First-principles data

Compound, Symmetry, System, Functional, Remark, Result
TiSi2, Fddd, "C54 structure, axes b < a < c, in biaxial tension in (100), equal strains in the plane, free along its normal", r2SCAN, -, "min. phonon freq. (8% biaxial strain, small-supercell q-points, excl. Γ acoustic modes, imaginary if < 0) 3.09 THz"
ScSi (scandium monosilicide), Cmcm, "(021) surface, outer planes as cut: Si/Sc/Sc/Si at depths of 0.0/1.1/1.3/2.4 Å, axes: 4.0 × 9.9 × 3.7 Å", optB88-vdW//rev-vdW-DF2, not checked against measurements, work function 4.57 eV
clean W(110), -, "reaction [C2H3O2]* + MoCp2H2 → H* + [C2H3O2]MoH(C5H5)2* (MoCp2H2 = bis(cyclopentadienyl)dihydridomolybdenum) at a full inhibitor layer of acetic acid (bound by AcOH → C2H3O2* + ½ H2; 7.4 per nm²), in-plane cell area 1.48 nm², pressure of the gas 10 Pa", transition-state theory on rev-vdW-DF2//r²SCAN+rVV10, "not checked against measurements; from a constrained structure, not a true saddle; the final products' energy is unknown; with estimated vibrations", "common logarithm of the net per-site reaction rate in s⁻¹ at 150 °C, competition from other reactions ignored -105.1; common logarithm of the net per-site reaction rate in s⁻¹ at 250 °C, competition from other reactions ignored -85.2; common logarithm of the net per-site reaction rate in s⁻¹ at 350 °C, competition from other reactions ignored -71.6"
InGaZnO4 (IGZO), P2/m, "N-for-O substitution adjacent to a vacant O site (N_{O}–Va_{O}), no cation disorder, O site with first shell of 2 Ga + 2 Zn at mean distance 1.99 Å and O site with first shell of 2 Ga + 2 Zn at mean distance 2.03 Å, net spin moment 1 μB in charge state 0 and 0 μB in charge state -1", HSE06, one charge is never the lowest (negative U), configuration coordinate displacement ΔQ for the 0/-1 transition 4.28 amu^½ Å; peak atomic displacement for the 0/-1 charge-state pair 0.32 Å
gas-phase dissociative electron attachment e⁻ + Ta(O)Me2 → TaMe2⁻ + O, -, -, r²SCAN-D4//ωB97X-D3(BJ), not checked against measurements; a ground state's spin is unsure, thermodynamic energy threshold E_thr at 0 K 8.13 eV
InGaZnO4 (R3m) with Be on 25% of the Zn sites (3.1×10²¹ cm⁻³), -, "crystal with Ga and Zn in separate layers, periodic array of neutral dopants, at the undoped r2SCAN lattice, no spin-orbit coupling", LAK on r²SCAN geometries, not checked against measurements, Ω_cell × rms electron–dopant matrix element M_kk′ for k and k′ 1.12 Å⁻¹ apart at 2.69 eV from the band edge 20 eV Å³
t-phase HfO2 (P42/nmc) with 18.8% Dy (cation-site basis) and 4.69% compensating O vacancies (O-site basis), -, "zero stress, one Hf26Dy6O61 special quasirandom structure (SQS)", HSE06 on r²SCAN+rVV10 geometries, "not checked against measurements; the polar phase is strongly distorted; the tetragonal cell is distorted, and is tetragonal only on average; nearer to cubic than to tetragonal; 4f levels left out", "ΔE_HOMO relative to the polar Pca2_1 phase, aligned at the anions 0.07 eV; E_CBM − E_CBM(polar Pca21 phase), aligned at the anions 0.39 eV"
Cu (copper), Fm-3m, "B_i–S_Cu defect pair, supercell, N_sites = 108", RPBE on rescaled r²SCAN geometries, "not checked against measurements; the lone B has another site of nearly the same energy; only an order of magnitude, with no vibrational entropy", "log₁₀ K_pair at 100 °C (dilute-limit equilibrium ratio of pair concentration to the product of isolated-solute concentrations, all per host atom) 7.0; log₁₀ K_pair at 400 °C (dilute-limit equilibrium ratio of pair concentration to the product of isolated-solute concentrations, all per host atom) 4.2"
Ta2N (ditantalum nitride), P-31m, "vacancy-assisted Ni migration, substitutional on the Ta site, paired with V_Ta", r2SCAN, not checked against measurements, "E_b(solute–vacancy), with E_b > 0 for attraction 0.34 eV"
amorphous In-Ga-Zn oxide (In:Ga:Zn = 2:3:1), -, "Ga atom (bonded to 5 O at 1.85 to 1.97 Å), defect-free, quenched sample 2", r²SCAN with semicore states, "such values missed their lab check; a learned potential made the glass; the sign means little, as η is near 1", nuclear quadrupole coupling constant C_Q of ⁷¹Ga 9.8 MHz
non-crystalline In–Ga–Zn oxide with [In]:[Ga]:[Zn] = 3:1:2, -, "O atom (bonded to 3 In and 1 Zn at 2.08 to 2.32 Å), quenched, defect-free, sample ID 7", r²SCAN with semicore states, such values missed their lab check; a learned potential made the glass, C_Q (e²qQ/h) of ¹⁷O -3.22 MHz
"Fe/1T-ZrS2 monolayer with one upper-face S monovacancy (one Fe atom, no substrate)", -, transition state for permeation through the layer, r²SCAN+rVV10, -, "h above the central plane of the sheet 0.02 Å; QTAIM charge of Fe 0.00 e; shortest Fe–S interatomic distance 2.44 Å; shortest Fe–Zr interatomic distance 2.50 Å; deformation energy, E_def, of the 2D sheet 0.30 eV"
polar orthorhombic (Pca21) Hf0.5Zr0.5O2 with Ti on 6.25% of the cation sites, -, "in-plane lattice fixed to the polar phase's (111) plane at +3% biaxial strain, most stable orientation of this phase, one Hf15Zr15Ti2O64 special quasirandom structure", r²SCAN+rVV10, not checked against measurements, pseudocubic short-axis length 5.084 Å; length of the middle pseudocubic axis 5.090 Å; longest pseudocubic lattice constant 5.331 Å
clean Si(111)-2×2 with adatoms, -, "reaction Si2H6(g) → SiH3* + SiH3* (dissociative adsorption; SiH3 goes to the Si adatom and SiH3 to the Si rest atom) at an adatom and the nearest rest atom (bare Si and bare Si), 1.54 nm² cell", transition-state theory on r²SCAN+rVV10, this method missed its lab check on barriers, "lg(r/s⁻¹) per free surface site, gas → TS, 1 Torr, 400 °C 0.8; lg(r/s⁻¹) per free surface site, gas → TS, 1 Torr, 600 °C 1.2; lg(r/s⁻¹) per free surface site, gas → TS, 1 Torr, 800 °C 1.5; lg(r/s⁻¹) per free surface site, gas → TS, 1 Torr, 1000 °C 1.7; common logarithm of the rate constant in s⁻¹ for the adsorbed reactant to cross the barrier at 400 °C 8.0; common logarithm of the rate constant in s⁻¹ for the adsorbed reactant to cross the barrier at 600 °C 8.8"
amorphous In-Ga-Zn oxide (In:Ga:Zn = 1:1:2), -, "O atom (bonded to 1 In and 2 Zn; 3.35 Å from the defect) at interstitial H (charge -1; as a hydroxyl; nearest metals Zn at 2.5 Å, In at 2.6 Å, Zn at 2.6 Å, Zn at 2.9 Å and Zn at 3.0 Å)", LAK on r²SCAN geometries, "such values missed their lab check; a learned potential made the glass; it may ionize in a larger cell; metals trap two of the electrons, and in HSE06 such forms are almost never as stable as charge +1; includes a lasting rearrangement of the glass", C_Q (e²qQ/h) of ¹⁷O -3.18 MHz
gaseous Co(CO)(NO)(SMe2), -, name: carbonyl(dimethyl sulfide)(nitrosyl)cobalt, ωB97M-V without VV10//ωB97X-D3(BJ), spin-contaminated, dipole moment 5.77 D